DFT results

We ran HISS + one-dimensional multiphonon theory with HSE06 coupling on Au on Ga's site in InGaZnO4 (P2/m) (with its cations ordered, net spin 0 μB at charge 0 and 1 μB at charge -1) (remark: other routes probably dominate; such values missed their lab check badly, and real capture can be far faster) and found that its direct multiphonon hole capture cross-section at 300 K, charge state -1 is 7.4e-23 cm².
We ran r²SCAN + one-dimensional multiphonon theory with HSE06 coupling on interstitial Fe in low quartz (silica) (N↑ − N↓ equivalent to 3 μB at q = -1 and 2 μB at q = -2, higher-lying local minimum at q = -1) (remark: the repulsion is overstated; such values missed their lab check badly, and real capture can be far faster) and found that its direct multiphonon-emission cross section for conduction-band electron capture at 300 K, q = -1 is 2.2e-19 cm².
We ran r²SCAN + one-dimensional multiphonon theory with HSE06 coupling on interstitial Fe in 4H-silicon carbide (P6₃mc) (N↑ − N↓ equivalent to 0 μB at q = +2 and 1 μB at q = +1, higher-lying local minimum at q = +1) (remark: from an extrapolated curve; other routes probably dominate; such values missed their lab check badly, and real capture can be far faster) and found that its direct multiphonon-emission cross section for conduction-band electron capture at 300 K, q = +2 is 3.9e-20 cm².
We ran HISS + one-dimensional multiphonon theory with HSE06 coupling on interstitial H in aluminum nitride (N↑ − N↓ equivalent to 0 μB at q = +1 and 1 μB at q = 0, higher-lying local minimum at q = 0) (remark: one charge is never the lowest (negative U); from an extrapolated curve; near or past the s-wave limit, so it only shows fast capture; such values missed their lab check badly, and real capture can be far faster) and found that its direct multiphonon-emission cross section for conduction-band electron capture at 300 K, q = +1 is 4.5e-13 cm².
When interstitial Ga in beta-gallium(III) oxide (total spin moment of 1 μB in the +2 charge state and 0 μB in the +1 charge state) is calculated with HISS + one-dimensional multiphonon theory with HSE06 coupling (remark: one charge is never the lowest (negative U); near or past the s-wave limit, so it only shows fast capture; such values missed their lab check badly, and real capture can be far faster), the direct multiphonon-emission cross section for conduction-band electron capture at 300 K, q = +2 is 1e-11 cm².
When a substitutional W impurity at the Ga site in gallium nitride (total spin moment of 0 μB in the +3 charge state and 1 μB in the +2 charge state) is calculated with HISS + one-dimensional multiphonon theory with HSE06 coupling (remark: other routes probably dominate; the repulsion is overstated; such values missed their lab check badly, and real capture can be far faster), the direct multiphonon hole capture cross-section at 300 K, charge state +2 is 6.4e-24 cm².
We ran r²SCAN + one-dimensional multiphonon theory with HSE06 coupling on a substitutional Mn impurity at the Hf site in monoclinic hafnia (P2₁/c) (total spin moment of 4 μB in the -1 charge state and 5 μB in the -2 charge state) (remark: from an extrapolated curve; such values missed their lab check badly, and real capture can be far faster) and found that its direct multiphonon-emission cross section for conduction-band electron capture at 300 K, q = -1 is 3.5e-19 cm².
When N on the Si site in beta-silicon nitride (P6₃/m) (total spin moment of 0 μB in the +1 charge state and 1 μB in the 0 charge state) is calculated with HISS + one-dimensional multiphonon theory with HSE06 coupling (remark: a lower electronic state was found; the carrier changes its orbital on the way; such values missed their lab check badly, and real capture can be far faster), the direct multiphonon hole capture cross-section at 300 K, charge state 0 is 1.2e-14 cm².
When interstitial Cl in silicon (total spin moment of 0 μB in the +1 charge state and 1 μB in the 0 charge state) is calculated with HISS + one-dimensional multiphonon theory with HSE06 coupling (remark: depends on the cell's size; from an extrapolated curve; near or past the s-wave limit, so it only shows fast capture; depends on where the coupling is taken; such values missed their lab check badly, and real capture can be far faster), the direct multiphonon-emission cross section for conduction-band electron capture at 300 K, q = +1 is 2.8e-13 cm².
When Sb on Al's site in α-Al2O3 (R-3c) (net spin 0 μB at charge 0 and 1 μB at charge -1) is calculated with r²SCAN + one-dimensional multiphonon theory with HSE06 coupling (remark: from an extrapolated curve; such values missed their lab check badly, and real capture can be far faster), the direct multiphonon-emission cross section for conduction-band electron capture at 300 K, q = 0 is 1.4e-16 cm².
When a substitutional Pt impurity at the Ga site in CuAu-type GaInAs₂ (total spin moment of 1 μB in the 0 charge state and 0 μB in the -1 charge state) is calculated with HSE06 + one-dimensional multiphonon theory (remark: from an extrapolated curve; other routes probably dominate; such values missed their lab check badly, and real capture can be far faster), the direct multiphonon hole capture cross-section at 300 K, charge state -1 is 8.6e-16 cm², the direct multiphonon hole capture cross-section at 150 K, charge state -1 is 2.9e-17 cm², the direct multiphonon hole capture cross-section at 450 K, charge state -1 is 3.7e-15 cm², the nonradiative hole capture coefficient at 300 K, direct multiphonon emission, for a centre initially in charge state -1 is 1.5e-08 cm³/s and the activation energy of the hole capture cross section near 300 K for charge state -1 is 0.11 eV.
We ran HISS + one-dimensional multiphonon theory with HSE06 coupling on Cr on Zr's site in monoclinic ZrO2 (P21/c) (net spin 1 μB at charge +1 and 2 μB at charge 0) (remark: the carrier changes its orbital on the way; the host also self-traps holes; from an extrapolated curve; such values missed their lab check badly, and real capture can be far faster) and found that its direct multiphonon hole capture cross-section at 300 K, charge state 0 is 4.6e-16 cm².